Computed values

Formula & Symmetry & Functional & Result \\
\hline
P2Se7 & P-1 & r2SCAN+rVV10 & nearest-neighbour bond length d(P–Se) 2.10 Å; nearest-neighbour spacing d(Se–Se) 2.34 Å \\
tetragonal CaAu2Zn4 & P42/mnm & r2SCAN meta-GGA & nearest-neighbour bond length d(Au–Zn) 2.60 Å; nearest-neighbour bond length d(Ca–Au) 3.09 Å \\
MgAlSi & P4/nmm & r2SCAN meta-GGA & nearest-neighbour bond length d(Al–Si) 2.58 Å; nearest-neighbour bond length d(Mg–Si) 2.70 Å \\
tetragonal CmMnAsO & P4/nmm & r2SCAN meta-GGA & Cm–O nearest-neighbor distance 2.32 Å; nearest-neighbour bond length d(Mn–As) 2.53 Å \\
tetragonal Pd15AuIn4 & P4/mmm & r2SCAN meta-GGA & nearest-neighbour bond length d(Pd–Au) 2.80 Å; nearest-neighbour spacing d(Pd–Pd) 2.80 Å; nearest-neighbour bond length d(Pd–In) 2.81 Å \\
monoclinic Mn(NH3)2I2 & C2/m & r2SCAN+U+rVV10 & nearest-neighbour bond length d(N–H) 1.02 Å; nearest-neighbour bond length d(Mn–N) 2.17 Å; nearest-neighbour bond length d(H–I) 2.89 Å \\
Zr2Ru3Sb2 & R3m & r2SCAN meta-GGA & nearest-neighbour bond length d(Ru–Sb) 2.71 Å; nearest-neighbour bond length d(Zr–Ru) 2.71 Å \\
monoclinic Cd(NO3)(OH) & P21/c & r2SCAN meta-GGA & nearest-neighbour bond length d(H–O) 0.97 Å; nearest-neighbour bond length d(N–O) 1.24 Å; nearest-neighbour bond length d(Cd–O) 2.18 Å \\
V(BF4)2 & C2/m & r2SCAN+U+rVV10 & nearest-neighbour bond length d(B–F) 1.35 Å; nearest-neighbour bond length d(V–F) 2.08 Å \\
tetragonal Sc4MgCu5 & P4/mmm & r2SCAN meta-GGA & nearest-neighbour bond length d(Mg–Cu) 2.77 Å; nearest-neighbour bond length d(Sc–Cu) 2.77 Å \\
hexagonal CeMgGa & P-62m & r2SCAN meta-GGA & nearest-neighbour bond length d(Mg–Ga) 2.90 Å; nearest-neighbour bond length d(Ce–Ga) 3.17 Å \\
monoclinic MoMn3B4 & Pm & r2SCAN meta-GGA & nearest-neighbour spacing d(B–B) 1.80 Å; nearest-neighbour bond length d(Mn–B) 2.17 Å; nearest-neighbour bond length d(Mo–B) 2.27 Å \\
tetragonal Tl2PbI2Cl2 & I4/mmm & r2SCAN+rVV10 & nearest-neighbour bond length d(Pb–Cl) 2.76 Å; nearest-neighbour bond length d(Pb–I) 3.17 Å; nearest-neighbour bond length d(Tl–I) 3.32 Å \\
tetragonal Ca4YIn5 & P4/mmm & r2SCAN meta-GGA & nearest-neighbour bond length d(Y–In) 3.26 Å; nearest-neighbour bond length d(Ca–In) 3.31 Å \\
Mg6Sb2N & Fm-3m & r2SCAN meta-GGA & nearest-neighbour bond length d(Mg–N) 2.16 Å; nearest-neighbour bond length d(Mg–Sb) 3.14 Å \\
orthorhombic SnBi3Sb4 & Amm2 & r2SCAN+rVV10 & nearest-neighbour bond length d(Sn–Sb) 2.91 Å; nearest-neighbour bond length d(Bi–Sb) 2.97 Å \\